Compound  System  Theory  Result
CH$_{2}$CH* fragmentation step giving CH$_{2}$* + CH* on a RuAl(110) slab with an Al/Ru mixed termination  -  harmonic transition-state theory on RPBE//rev-vdW-DF2  log10 of the forward rate coefficient in s⁻¹ at 200 °C 1.7; log10 of the forward rate coefficient in s⁻¹ at 300 °C 3.7; log10 of the forward rate coefficient in s⁻¹ at 400 °C 5.2; log10 of the reverse rate coefficient in s⁻¹ per surface site at 300 °C, for unit coverages of the reacting species 1.4
first transition state in the aqueous cleavage of the Ge-O bond of Ge(GeH3)(OH)2-OGeH3 (a cluster model of germanium's native oxide) by F⁻  3 further explicit waters, etchant at 1 mol/L, associative path; at this point: Ge-F forms  ωB97M-V/SMD//B3LYP-D4  Wiberg bond order between the central Ge and the leaving O 0.69; IAO partial charge of the central Ge 1.33 e; leaving O atom charge (IAO) -0.93 e; Ge-F Wiberg bond order (forming bond) 0.13